{"formula": "germanium", "case": "substitutional Pt (Pt(Ge)), at the measured lattice, charge -2, atom: Ge with 1 Pt at 2.36 Å and 3 Ge at 2.42 to 2.49 Å, 2.4 Å from the defect", "xc": "HSE06 ΔSCF on r2SCAN geometries", "remark": "such values missed their lab check; one k-point can split like atoms by about 0.3 eV", "core-level Ge 2p binding-energy shift (relative to the perfect crystal) [eV]": -0.68}